DFT results

HSE06 hybrid DFT gives monoclinic Sr$_{2}$ZnN$_{2}$O$_{8}$ [C2/m] a computed band gap of 5.00 eV.
r2SCAN meta-GGA predicts that wurtzite-stannite copper zinc germanium sulfide (ε_[010] = -0.8%, uniaxial) has a harmonic average of the effective mass of holes over crystal directions of 0.520 m0, a total energy per atom referenced to zero strain of 0.388 meV/atom and a uniaxial normal stress (compression negative) of -0.778 GPa.
HSE06 hybrid DFT predicts that hexagonal CaInSn [P6$_{3}$/mmc] (under 0.5 GPa pressure) has a V/N of 26.7 A^3/atom.
HSE06 hybrid DFT predicts that tetragonal Tl$_{2}$ZnF$_{4}$ [I4/mmm] (biaxially strained by +1% in the (001) plane) has an energy at which optical absorption first reaches 10 per micrometre of 5.132 eV, a R at 589 nm of 7.667 %, a n(589 nm) of 1.766, an Im(ñ) at 589 nm of 0.000, a n(193 nm) of 1.905 and an Im(ñ) at 193 nm of 1.061.
HSE06 hybrid DFT gives tetragonal Ag$_{2}$InSbSe$_{4}$ [I$\bar{4}$m2] (biaxially strained by +1% in the (001) plane) an average DOS within approximately ±0.2 eV of the Fermi level of 0.163 states/eV per atom.
r²SCAN+rVV10 gives rhombohedral Fe$_{2}$Co$_{5}$ [R$\bar{3}$m] a computed band gap of 0.00 eV.
DFT-LDA gives IrTl2BiO8 [Cmmm] (remark: doubtful: the smearing may have much effect on the result) a net spin moment of 0.00 μ_B/atom.
TASK predicts that Rb2LiAuH6 [I4/mmm] (-1% uniaxial strain along [100]) (remark: doubtful) has a harmonic average of the effective mass of holes over crystal directions of 1.090 m0.
PBEsol+DMFT predicts that monoclinic Sn$_{2}$TiTe$_{2}$Se$_{4}$ [C2/m] (biaxially strained by -2% in the (001) plane) has a computed band gap of 0.00 eV.
r²SCAN+D3(BJ) gives orthorhombic CH$_{3}$Cl$_{3}$Sn [Pnma] (+2.4% shear, axes [001] and [010]) a mean NN distance of 1.685 Å, a minimum first-shell distance around Sn of 2.116 Å and a longest Sn bond length in the first coordination shell of 2.660 Å.
WC predicts that cubic HfZn$_{7}$ [Fm$\bar{3}$m] has a computed band gap of 0.00 eV.
DFT (PBEsol) gives rhombohedral Sc$_{4}$NiPt$_{2}$Cu [R$\bar{3}$m] an average DOS within approximately ±0.2 eV of the Fermi level of 0.646 states/eV per atom.
DFT (PBEsol) gives rhombohedral MnCu$_{2}$TeO$_{6}$ [R3] a V/N of 10.4 A^3/atom.
DFT (PBEsol) gives trigonal PdAu$_{3}$Ga$_{6}$ [P3m1] (under 16 GPa pressure) an average DOS within approximately ±0.2 eV of the Fermi level of 0.268 states/eV per atom.
PET-OMat-S (machine-learned potential) gives cubic Ti$_{3}$Cr$_{5}$ [Im$\bar{3}$m] a bulk modulus of 103 GPa.
TASK gives Hf2Ni3CuGa2 [P3m1] (+1.5% uniaxial strain along [0001]) an average DOS within approximately ±0.2 eV of the Fermi level of 0.330 states/eV per atom.